Calculated properties

Ni6AuZn5 in P2/m, (001) surface, 18.7 Å film by BEEF-vdW (remark: doubtful: the cell's symmetry or starting geometry may have kept it from a lower structure) → workfunction 4.97 eV
orthorhombic CuSbSe in No. 31, (100) surface, slab thickness = 5.7 Å by vdW-DF-cx → workfunction 4.56 eV